First-principles data

Crystal	Space group	Theory	Remark	Energy of mixing from Ta2WNb3C3N3 and Ta2WMo3C3N3 in the P31m structure [meV/atom]
Ta2WNbMo2C3N3	Cm, no. 8	r2SCAN+rVV10	doubtful: it includes the strain energy of another functional's geometry	-17.05